rhombohedral cesium niobium chloride (CsNbCl6) (R-3) (at 8 GPa) was studied in DFT-PBEsol, where its computed E_gap equals 1.78 eV. Ti2SiO6 (C2) was studied in GW (G0W0@HSE06), where its computed E_gap equals 7.00 eV. monoclinic In2Ga2TeSe5 (Cm) was studied in HSE06+D3(BJ), where its computed E_gap equals 1.51 eV. trigonal Sn2Ge7Si3 (P3m1) (+4.5% shear strain between [1-100] and [11-20]) was studied in SG4, where its computed E_gap equals 0.00 eV.